{"compound": "Sm3MnAlS7", "space_group": "P63", "method": "r2SCAN meta-GGA", "shear modulus [GPa]": 35, "E [GPa]": 89}
{"compound": "Cu7Ag", "space_group": "Pmmm", "method": "linear response in r2SCAN", "λep (r2SCAN, with any SOC correction)": 0.13}
{"compound": "PbSe2", "space_group": "P-3m1", "method": "r2SCAN+rVV10", "mass density [g/cm^3]": 7.77, "decomposition energy (negative if stable) [meV atom⁻¹]": 286, "E_coh per atom [eV per atom]": 2.98, "DOS at the Fermi level [per eV per atom]": 0.61}
{"compound": "Sb2S3", "space_group": "P21/c", "method": "r2SCAN+rVV10", "enthalpy of formation [eV per atom]": -0.3, "expt.": "Sb2S3 (amorphous): formation enthalpy -35.2 kcal/mol (298 K, orange form)"}
{"compound": "Cd4BeTe5", "space_group": "I-4", "method": "r2SCAN with independent particles and G0W0's gap, at long wavelengths", "long-wavelength birefringence in the independent-particle approximation": 0.012, "long-wavelength refractive index (IPA)": 2.62}
{"compound": "rock-salt CaPo", "system": "temperature: 300, grain: 50, mass of: Ca, mass: 137.3", "method": "Boltzmann equation in r2SCAN, with Ca's mass set to 137.3", "average lattice thermal conductivity at 300 K for a grain size of 50 nm (BTE, r2SCAN, atomic mass of one element modified) [W/(m K)]": 3.64}
{"compound": "AlGeAs", "space_group": "R3m", "method": "r2SCAN meta-GGA", "net magnetic moment μ [μB/atom]": 0.0}
{"compound": "PbMg(CO3)2(10-14) surface", "space_group": "R-3", "method": "r2SCAN+rVV10", "ionization potential (IP) [eV]": 6.5}
{"compound": "BaCo3(P2O7)2", "space_group": "P2_1/c", "method": "r2SCAN+U", "remark": "without scattering by spins", "κph,a (300 K, r2SCAN+U BTE) [W/(m K)]": 2.58, "r2SCAN+U phonon thermal conductivity in the b direction at 300 K from the Boltzmann transport equation [W/(m K)]": 1.95, "c-axis lattice thermal conductivity at 300 K from the Boltzmann transport equation with r2SCAN+U [W/(m K)]": 2.43, "lattice thermal conductivity along the most conductive direction at 300 K (BTE, r2SCAN+U) [W/(m K)]": 2.62, "average κL at 300 K without isotope scattering (r2SCAN+U, phonon BTE) [W/(m K)]": 2.28}
{"compound": "O'3-NaNiO2", "space_group": "C2/m", "method": "the RPA on the spins' coupling (on r2SCAN+U's orbitals)", "E_AFM − EFM (RPA) [meV per magnetic atom]": -6}
{"compound": "RbNbTeO6", "space_group": "Imma", "method": "HSE06 hybrid DFT", "computed smallest direct band-gap energy Eg,dir [eV]": 4.41}
{"compound": "β-AlF3", "method": "HSE06 hybrid DFT", "computed band gap [eV]": 10.3, "expt.": "AlF3 (R-3c): band gap 11.0 eV (approximate value)"}